{"formula": "Ag₃FeCl₆", "sg": "P2₁/c, No. 14", "xc": "r²SCAN+U+rVV10", "formation energy from the elements [eV per atom]": -0.79}
{"formula": "KMnCoP₂", "sg": "P4/nmm, No. 129", "xc": "r2SCAN", "mean atomic volume [Å³ per atom]": 19.0}